How well do first-principles methods describe Nb21S8 (I4/m)?

Band gap: calculated: r²SCAN+rVV10 0.00 eV; DFT-r2SCAN 0.00 eV | measured: 0 eV (a metal, no gap)